Q: What does r2SCAN+rVV10 give for the reaction Si-C + H2 → Si-H + H-C of one molecule with one Si-C bond in a-SiCN:H with 21 at.% H (modeled as Si₄₆N₃₂C₂₆H₂₈) (single site chosen for a low-energy transition state: bond length 2.09 Å, Si under attack with 2 N and 2 C neighbors, departing C with 1 H and 3 Si neighbors and angles to the bond of 101°, 111° and 129°) (remark: barely checked against measurements; the glass is a bond-switching model; other bonds change too; this glass's gap and easiest reactions may be those of defects; probably about 0.2 eV too low, to judge by coupled cluster on molecules)?
A: The E_TS (vs. free gas + empty glass) is 1.55 eV and the activation energy relative to the molecule's lowest-energy state next to the bond is 0.76 eV.

Q: What does HSE06-D3(BJ)//r2SCAN+rVV10 give for the etch step CH2F2(g) → CH2F (on 1 P) + F (on 1 In) (CH2F2 breaking its C-F bond) on bare InP(110) surface (1.47 nm² surface cell) (remark: not checked against measurements)?
A: The adsorption energy of the reactant in the initial state, negative when bound is -0.36 eV and the energy of the product relative to the separated reactants is -1.02 eV.

Task: estimate the rev-vdW-DF2 result for the reaction Hf(CpH)Cl* → HfCl* + CpH* on Hf/N-terminated HfN(100) (remark: DFT didn't follow the whole path).
Answer: Hf-C separation at the saddle point for the dissociating bond 3.53 Å, absolute value of the transition-state imaginary frequency, frozen slab 125 cm-1, net atomic Bader charges summed over the adsorbate in the transition state -1.11 e and zero-point vibrational energy correction to the forward reaction barrier -0.07 eV

Q: What does HSE06-D3(BJ)//r2SCAN+rVV10 give for the etch step *Al + *NH2 + HCl(g) → *Al-Cl + NH3(g) (HCl turning NH2 into NH3; once the site has reacted with 1 HCl) on AlN(10-10), with one NH2 on each top Al and one H on each top N (0.93 nm² cell) (remark: not checked against measurements; includes the relief of any strain from the step before)?
A: The ΔE (separated reactants → separated products) is 0.65 eV and the energy of the adsorbed products relative to the separated reactants is 2.67 eV.

Task: estimate the r2SCAN+rVV10 result for the reaction Ge-Se + CH3OH → Ge-OCH3 + H-Se of one molecule with one Ge-Se bond in GeSe with an amorphous structure (single 2.36 Å bond picked for low TS energy, attacked Ge 4-fold coordinated by Se, leaving Se 2-fold coordinated by Ge, bond angle at that Se 97°) (remark: this method missed its lab check on reaction energies; a learned potential made the glass).
Answer: ΔG_r (T = 25 °C, p_i = 1 bar for every gas) 0.84 eV, ΔG_r (T = 400 °C, p_i = 1 bar for every gas) 1.45 eV and ΔG_r (T = 900 °C, p_i = 1 bar for every gas) 2.19 eV

Q: What does HSE06 hybrid DFT give for Zn on Si's site next to interstitial F in diamond cubic Si (space group Fd-3m) (in its lowest form at each charge)?
A: The lowest principal elastic dipole moment at charge -1 and E_F = E_v (positive sign: defect expands the lattice) is 6.3 eV, the elastic dipole tensor, middle principal component, q = -1, E_F at VBM, positive if the defect expands the lattice is 6.9 eV and the highest elastic dipole principal value for the defect with charge -1, Fermi level at the top of the valence band (expansion positive) is 15.7 eV.

Task: estimate the LAK on r2SCAN geometries result for yttrium-doped InSb (F-43m) with a dopant concentration of 4.5×10²⁰ atoms/cm³ (3.12% of the indium replaced) (periodic dopant array, charge state q = 0, cell fixed to the undoped r2SCAN+rVV10 lattice, no SOC) (remark: not checked against measurements).
Answer: calculated E_g (undoped host) 0.346 eV and calculated gap between occupied and unoccupied bands of the doped supercell at the sampled k-points 0.485 eV

Task: estimate the LAK on r2SCAN geometries result for an O atom (bonded to 3 In and 1 Zn at 2.06 to 2.37 Å) in amorphous mixed oxide of indium, gallium and zinc in the atomic proportions 3:1:1 (non-defective cell, melt-quench realization 6) (remark: such values missed their lab check; a learned potential made the glass).
Answer: ¹⁷O quadrupolar coupling constant C_Q 2.50 MHz

Task: estimate the r2SCAN meta-GGA result for the point defect Li(Si) in zircon (ZrSiO₄) (remark: this charge state isn't settled).
Answer: shortest Li–O bond length, q = 0 1.75 Å, Li displacement from the ideal lattice site, charge state 0 1.66 Å, shortest Li–O bond length, q = -2 1.78 Å, Li displacement from the ideal lattice site, charge state -2 0.04 Å, shortest Li–O bond length, q = -3 1.78 Å and Li displacement from the ideal lattice site, charge state -3 0.02 Å

Q: What does optB86b-vdW on r2SCAN geometries give for the point defect Y(Ru) in cubic RuTi (space group Pm3̄m) (remark: not checked against measurements; may not be converged with the cell's size)?
A: The heat of solution of yttrium (references: bulk Y and bulk Ru) is 4.13 eV.

Task: estimate the DFT-LDA result for a bilayer of α-In2Se3-type In2S3 (fourfold side up) on α-In2Se3-type In2S3 (fourfold side down) in AbBcA AcBbA stacking (at +4% biaxial strain, sites lettered from the bottom, anions in capitals) (remark: not checked against measurements).
Answer: E − E(AbBcA BaCcB) 117.74 meV per unit cell and d_int (distance between the layers' facing atomic planes) 3.685 Å

Task: estimate the ωB97M-V/SMD//B3LYP-D4 result for neutral Si–O bond hydrolysis in SiF₃–OSi(OH)₃ (SiO₂ cluster model) in water (in neat water with 4 additional explicit waters, associative route) (remark: this method missed its lab check).
Answer: ΔE_elec of TS4 (Si–O cleavage) vs. separated reactants -28.4 kJ mol⁻¹ and relative electronic energy of the product complex (separated reactants set to zero) -64.3 kJ mol⁻¹

Task: estimate the r2SCAN+rVV10 result for nitrogen adatom on free-standing single-layer 1T-PtS₂ (remark: the same atoms are lower as another defect; such values missed their lab check).
Answer: (+1/0) donor level above the valence band -0.03 eV, donor ionization energy (+1/0) 2.09 eV, position of the +1/0 defect transition level relative to E_vac -6.71 eV, acceptor ionization energy (0/-1) 1.21 eV, (0/-1) acceptor level below the conduction band 0.85 eV and position of the 0/-1 defect transition level relative to E_vac -5.47 eV

Q: What does r2SCAN meta-GGA give for an O atom (bonded to 3 Ga; 2.82 Å from the defect) at interstitial H (charge -1; as a hydroxyl; nearest metals Ga at 2.5 Å, Ga at 2.5 Å, Ga at 2.7 Å, Ga at 3.2 Å and Ga at 3.2 Å) in glassy Ga₂O₃ (remark: such values missed their lab check; a learned potential made the glass; metals trap two of the electrons)?
A: The ¹⁷O quadrupolar coupling constant C_Q is 5.62 MHz and the asymmetry parameter of the nuclear quadrupole interaction is 0.18.

Task: estimate the r2SCAN on HSE06 geometries result for the Si(Al)–Hf(Al) pair in theta-Al₂O₃ (space group C2/m) (q = -1, S = 1/2, at the Al site with 4 O neighbors (avg. 1.77 Å) and the Al site with 6 O neighbors (avg. 1.93 Å), approximately Cs symmetry).
Answer: integrated spin density summed over all Al sites 0.35 electrons, integrated spin density summed over all Hf sites 0.30 electrons, integrated spin density summed over all O sites 0.33 electrons and integrated spin density summed over all Si sites 0.01 electrons

Task: estimate the rev-vdW-DF2 result for an ordered monolayer of C6H6O (R-OH → RO* + ½ H2, R = phenyl) on clean ruthenium (0001) surface (3.17 molecules per square nanometre, with 1 in the computational cell) (remark: not checked against measurements).
Answer: bare-surface work function Φ_0 5.35 eV